Computed values

formula	system	functional	partial charge on Co from IAO population analysis [e]	partial charge of the coordinated CH2N5 group in the intrinsic atomic orbital basis [e]	partial charge of the coordinated CH3N5 group in the intrinsic atomic orbital basis [e]	IAO charge per coordinated H2O (avg.) [e]	OH ligand charge (IAO) [e]	intrinsic atomic orbital (IAO) charge of the most positive hydrogen [e]
aqueous [Co(CH2N5)(CH3N5)(OH)(H2O)3]⁺	octahedral, singlet, ligand bound by 2 ring N, protonated at ring N; ligand, in any protonation state: 5-aminotetrazolate	ωB97M-V/SMD//B3LYP-D4 with no outer waters	1.40	-0.59	0.26	0.16	-0.53	0.446